Computed values

alpha-Al2O3, Mg substituting for Al adjacent to the H interstitial, charge 0, C1 symmetry, atom: the defect's H, with 1 O and 1 Mg as neighbours / r2SCAN meta-GGA / bond angle O-H-Mg: 91 degrees / distance H···O (to the nearest acceptor that the O-H faces): 1.72 Å / distance O···O (to the nearest acceptor that the O-H faces): 2.65 Å / angle O-H···O (to the nearest acceptor that the O-H faces): 154 degrees